DFT results

HfZr$_3$Se$_8$ (R$\bar{3}$m), neutral Hf-on-Zr antisite, 24-atom cell by rev-vdW-DF2 -> calculated widest band gap in the vicinity of the Fermi level 0.274 eV, calculated E$_{LUMO}$ − E$_{HOMO}$ 0.274 eV
BaN$_6$ (P2$_1$/m), Sr-for-Ba substitution, 1 in 4 by DFT-LDA -> calculated widest band gap in the vicinity of the Fermi level 3.768 eV, calculated E$_{LUMO}$ − E$_{HOMO}$ 3.768 eV